Computed values

[BEEF-vdW on rescaled rev-vdW-DF2 geometries] substitutional F at the Ti site 2.8 Å below the Si/Ti-terminated C54-TiSi2(131) surface, axis convention a < b < c, F relaxes away from the substitutional site (remark: the same calculation in rev-vdW-DF2 missed its lab check on pure metals; a host atom moved far off its site): substitution energy ΔE_sub (F source: HF gas minus 0.5 H2, Ti sink: solid Ti) = 4.07 eV
[r²SCAN+rVV10 on rescaled rev-vdW-DF2 geometries] As in place of one Si atom in the top plane of the Mo/Si-terminated tetragonal MoSi2(110) surface (remark: the same calculation in rev-vdW-DF2 missed its lab check on pure metals): reaction energy of As-for-Si substitution by AsH3 gas, with 3/2 H2(g) and solid Si as by-products = -0.46 eV, segregation energy relative to the equivalent site 4.5 Å below the surface (negative if this site is favored) = -0.66 eV
[BEEF-vdW on rescaled rev-vdW-DF2 geometries] Ir in place of one Al atom 2.1 Å below the Al/Ni-terminated NiAl(110) surface (remark: the same calculation in rev-vdW-DF2 missed its lab check on pure metals): formation energy of substitutional Ir on the Al site (referenced to the elemental solids) = 1.29 eV, segregation energy relative to the equivalent site 4.2 Å below the surface (negative if this site is favored) = -0.07 eV
[r²SCAN+rVV10 on rescaled rev-vdW-DF2 geometries] Al in place of one Ir atom 4.6 Å below the stepped Ir(211) surface (remark: the same calculation in rev-vdW-DF2 missed its lab check on pure metals): formation energy of substitutional Al on the Ir site (referenced to the elemental solids) = -1.44 eV
[BEEF-vdW on rescaled rev-vdW-DF2 geometries] single substitutional Ga impurity in the surface plane of Ru(0001) (remark: the same calculation in rev-vdW-DF2 missed its lab check on pure metals): reaction energy of Ga-for-Ru substitution by GaH3 gas, with 3/2 H2(g) and solid Ru as by-products = -2.85 eV, segregation energy relative to the equivalent site 4.2 Å below the surface (negative if this site is favored) = -1.43 eV
[BEEF-vdW on rescaled rev-vdW-DF2 geometries] B substituting for one Ni atom at a depth of 5.0 Å in Ni/Si-terminated NiSi(010), b < a < c setting (remark: the same calculation in rev-vdW-DF2 missed its lab check on pure metals): B-for-Ni substitutional energy with μ(B) = E(BH3, gas) − (3/2)E(H2, gas) and μ(Ni) = E(FM bulk Ni) per atom = 1.95 eV
[r²SCAN+rVV10 on rescaled rev-vdW-DF2 geometries] Rh(111) with one Rh atom 4.3 Å below the surface replaced by Ni (remark: the same calculation in rev-vdW-DF2 missed its lab check on pure metals; the slab may have a lower magnetic state): substitution energy E_sub (Ni from FM bulk Ni, Rh to bulk Rh) = 0.36 eV
[rev-vdW-DF2] Mg in place of one Mo atom in the top plane of the Mo(110) surface (remark: this method missed its lab check on pure metals): formation energy of substitutional Mg on the Mo site (referenced to the elemental solids) = -0.51 eV, segregation energy relative to the equivalent site 4.4 Å below the surface (negative if this site is favored) = -1.26 eV